formula & system & theory & remark & segregation energy relative to the same defect in bulk MoSi2 (negative = favourable) [eV] \\
\hline
diffusion of the interstitial H along the coincidence interface of tetragonal MoSi2(110) with N-terminated TiN(111) & 4:9 coincidence cell, rotation angle 0.1°, TiN strained by 0.9% and 0.6% & r2SCAN & this method missed its lab check; an idealized interface & -1.34 \\